DFT results

[HSE] CoIn2TiO6 in R3, no. 146: calculated band gap = 2.95 eV
[HSE] Ta5Mn4Ir in P4/mmm, no. 123, uniaxial strain ε = +2.4% along [110]: calculated band gap = 0.00 eV
[evGW0@r2SCAN] CsAgCdSe2 in I-4m2, no. 119, keeping the CsAgCdTe2 lattice: calculated band gap = 1.83 eV
[GGA-PBEsol] RuCu6Pd2 in Immm, no. 71: calculated band gap = 0.00 eV
[HISS] PuSi2 in P6/mmm, no. 191 (remark: not the ground state): calculated band gap = 0.00 eV
[AM05] 3C-SiC in F-43m, no. 216, +2% (111) biaxial strain: calculated band gap = 1.11 eV [experiment: unstrained SiC (3C, F-43m): band gap = 2.36 eV (300 K)]
[HSE06+D3] CH4N2Se in P4/nmm, at 2 GPa: calculated band gap = 4.78 eV
[mTASK] Cd3MgZn2Se5Te in Cm: calculated band gap = 2.56 eV
[WC] NbPt2 in Fd-3m, on the lattice of NbNi2: calculated band gap = 0.00 eV
[GGA-PBEsol] V3WC4 in P4/mmm, no. 123: calculated band gap = 0.00 eV
[rMS-RPBEl] YP in Cmcm, no. 63: calculated band gap = 0.00 eV [experiment: YP (Fm-3m): band gap = 1.0 eV]
[evGW0@r2SCAN] Ca2GeF8 in C2/m, no. 12, keeping the Sr2GeF8 lattice: calculated band gap = 10.36 eV
[revPBE0] Ge in P4_32_12, no. 96, -1.5% (100) biaxial strain: calculated band gap = 1.67 eV
[HSE] Rb2TaBr2I4 in I4/mmm, no. 139 (remark: doubtful: a missing or small moment may come from starting with too little spin, or none): calculated band gap = 0.00 eV
[HSE] RuP4 in C222_1, no. 20: calculated band gap = 1.53 eV [experiment: RuP4 (r, CdP4 type, P21/c): band gap = 0.38 eV (powder, 300 to 500 K, thermal gap, twice the resistivity activation energy, resistivity vs temperature)]
[HSE] K3TeO3F3 in R3, no. 146, -3% (0001) biaxial strain: calculated band gap = 4.78 eV
[HSE] CsCl-type CsBr in Pm-3m, no. 221, biaxially strained by -2.4% in the (110) plane, cell otherwise fixed: calculated band gap = 5.67 eV [experiment: unstrained CsBr (Pm-3m): band gap = 7.3 eV]
[r²SCAN] Pt3SSe5 in P31m, +1% uniaxial strain along [11-20]: calculated band gap = 0.00 eV
[PBE0] AlBiO3 in C2/m, no. 12, +2% (001) biaxial strain: calculated band gap = 4.25 eV
[DFT-LDA] Cd5S2Se3 in I4/mmm: calculated band gap = 0.00 eV
[PBEsol+D3(BJ)] CaC2 in I4/mmm, no. 139, pressure: 2 GPa: calculated band gap = 0.75 eV
[HSE] Ga5AlAs4Sb2 in P3m1, -2.4% biaxial strain in the (0001) plane: calculated band gap = 0.55 eV
[GGA-PBEsol] Sr2LiAgIn4Sn2 in Amm2, no. 38: calculated band gap = 0.00 eV
[GW (G0W0@r2SCAN)] LaScAl2O6 in P-3m1, +1.5% uniaxial strain along [11-20]: calculated band gap = 5.37 eV